First-principles data

At the r2SCAN level, Sr2ZnRhO5 in Cmc21 shows a minimum zinc–oxygen bond distance d_min of 1.87 angstrom, a minimum rhodium–oxygen bond distance d_min of 1.98 angstrom and a minimum strontium–oxygen bond distance d_min of 2.45 angstrom.